Computed values

According to DFT-r2SCAN, rutile TiO2 in P42/mnm (remark: no self-trapped carrier was found) has a self-trapped hole (STH) binding energy of 0.00 eV.